First-principles data

[r²SCAN] amorphous InGaZnO₄ generated with a cooling rate of 270 K/ps, O atom (bonded to 3 Ga at 1.86 to 1.97 Å), defect-free, quenched sample 4 (remark: such values missed their lab check; a learned potential made the glass): quadrupole coupling C_Q of ¹⁷O = 6.24 MHz, field-gradient asymmetry η = 0.20